Computed values

formula & system & functional & remark & result \\
\hline
Au on Ni's site in amorphous Zr61Ni39 & mean over sites & r2SCAN meta-GGA & not checked against measurements; a learned potential made the glass; only 2 sites gave a value & substitution energy with bulk Au and bulk Ni as reference states -0.32 eV \\
gaseous Sn(NMe2)3⁺ & cation of: tris(dimethylamido)tin & ωB97M-V//ωB97X-D3(BJ) & - & ground-state multiplicity 1 \\
β-trisilicon tetranitride & K(i) & HSE06 hybrid DFT & the carriers may be the host's own; a lower state may be missing; a further charge may be stable; this method missed its lab check & sole stable charge state 1 e \\
amorphous In-Ga-Zn-O (In:Ga:Zn = 1:1:2) & Zn atom (bonded to 4 O at 1.91 to 2.09 Å), undefected host, quenched structure no. 5 & LAK on r2SCAN geometries & such values missed their lab check; a learned potential made the glass & ⁶⁷Zn quadrupolar coupling constant C_Q -22.1 MHz \\
polar orthorhombic Hf0.5Zr0.5O2 (space group 29) with cation-site La at 6.25% and compensating O vacancies on 1.56% of the O sublattice & (111) layer biaxially strained by -2%, one Hf15Zr15La2O63 quasirandom cell, no configurational averaging & DFT-LDA & not checked against measurements & unit-cell dimension a 5.176 Å; b 4.990 Å; lattice parameter c 5.040 Å \\
first transition state in the aqueous oxidation of the Ge-Si bond of Ge(OSiH3)3-SiH3 (a cluster model of SiGe under its native oxide) by HO2⁻ & 3 further explicit waters, etchant at 1 mol/L, multistep oxidation; at this point: Ge-O forms & ωB97M-V/SMD//B3LYP-D4 & the vibrations don't confirm a saddle & Wiberg bond index of the Ge–Si bond to the leaving group 0.91; central Ge atomic charge (IAO) 1.30 e; leaving Si atom charge (IAO) 0.47 e; Wiberg bond index of the forming Ge–O bond 0.03 \\
B-substituted wurtzite Ga0.75Sc0.25N (16.7% cation-site substitution) & zero pressure, one Ga28Sc12B8N48 SQS & r2SCAN meta-GGA & not checked against measurements & κ_⊥ (static, perpendicular to c, fixed strain) 11.68; low-frequency dielectric constant for E ∥ c, clamped cell 14.62 \\
(101)-oriented α-cristobalite SiO2 with a single-silanol surface concentration of 4.9 × 10¹⁴ cm⁻² & O atom (bonded to O and Si of the surface) of adsorbed atomic O, adsorbate coverage of 0.61 per nm² & r2SCAN on r2SCAN+rVV10 geometries & at best metastable, as a reacted form is lower; a bond of the surface opens; less sure, as electrons probably drifted into a level that the hole pulls down & net Bader charge of the core-ionized oxygen atom, core-hole charge included -0.44 e; ΔN_Bader of the adsorbate (core-hole state minus ground state, overestimates charge transfer) 0.64 \\